Calculated properties

## initially unpassivated copper (110) surface with chlorine adsorbed to an areal density of 5.6 atoms/nm², 0.72 nm² cell
r2SCAN+rVV10 results
remark: from a provisional projection
mean ICOHP in the starting surface of the copper–copper back bonds that remain intact, surface Cu subsequently bonded to 1 added Cl: -0.93 eV
mean ICOHP per intact Cu–Cu back bond in the modified surface, surface Cu carrying 1 added Cl: -0.84 eV